Simulation summary

Crystal	Space group	Functional	Theoretical band gap E_g [eV]
SrY3HfN5	P2/m, monoclinic	DFT-r2SCAN	0.6
YO2	I4/mmm	DFT-r2SCAN	0.0